Compound & Space group & Case & Functional & Remark & Formation energy from the elements [eV atom⁻¹] & observed \\
\hline
orthorhombic Ge4H11NO2Te & #31 & - & HSE06+D3(BJ) & doubtful: it includes the strain energy of another functional's geometry & 0.0 & - \\
BeCuGaSe3 & Cm & Cm order with 57% unlike pairs & PET-OMat-S+D3(BJ) (machine-learned potential) & - & -0.5 & - \\
trigonal Zr3S2Se2Te2 & #156 & - & HSE06+D3(BJ) & doubtful: it includes the strain energy of another functional's geometry & -1.5 & - \\
trigonal ordered Hf1.5Zr0.5NTe & #156 & - & LDA & doubtful: it includes the strain energy of another functional's geometry & -1.3 & - \\
monoclinic SrPbNb4O12 & #10 & - & optB88-vdW & doubtful: it includes the strain energy of another functional's geometry & -2.9 & - \\
tetragonal BaC4O4 & #141 & - & MACE-MPA-0 (machine-learned potential) & - & -1.3 & - \\
Ir2InB & Cmcm & - & MS1 & doubtful: it includes the strain energy of another functional's geometry & -0.1 & - \\
triclinic FeRuGa & #1 & - & r2SCAN & doubtful: it includes the strain energy of another functional's geometry & 0.0 & - \\
tetragonal MoCo2Ni & #123 & - & LDA & - & -0.1 & - \\
tetragonal Fe6InSb & #123 & - & PBEsol & - & 0.1 & - \\
trigonal Mo2Ru3 & #156 & - & PBEsol & - & 0.1 & - \\
Sr4Zn3Ga & Pmm2 & - & HSE06 & - & -0.2 & - \\
Ni3In2 & P-3m1 & - & RPA@r2SCAN & - & 0.0 & - \\
Ta4CO2N & P4/mmm & - & PBEsol & - & -1.1 & - \\
orthorhombic CsAuZnSe2 & #67 & - & MACE-MPA-0 (machine-learned potential) & - & -0.8 & - \\
Ti5Au & P4/mmm & - & vdW-DF3-opt2 & doubtful: it includes the strain energy of another functional's geometry & -0.1 & - \\
ScAgSe2 & P-421m & - & SevenNet-0 (machine-learned potential) & - & -1.1 & - \\
Sc8ZrN6 & R-3 & - & HSE06 & - & -1.7 & - \\
trigonal In5GaP6 & #156 & - & PET-OMAD-S (machine-learned potential) & - & -0.2 & - \\
orthorhombic NbGe2 & #62 & - & LDA & doubtful: it includes the strain energy of another functional's geometry & -0.3 & NbGe2 (P6222): formation enthalpy -20.8 kcal/mol (298 K) \\
tetragonal ordered Ca3Sn0.5Si0.5O & #123 & - & TPSS & doubtful: it includes the strain energy of another functional's geometry & -1.6 & - \\
tetragonal MnNi5Ga4 & #123 & - & MACE-MPA-0 (machine-learned potential) & - & -0.3 & - \\
CrAu6In & P4/mmm & spins ferromagnetic & rSCAN & doubtful: it includes the strain energy of another functional's geometry & -0.1 & - \\
MnBSn & P21/m & - & PET-OMat-S (machine-learned potential) & - & 0.2 & - \\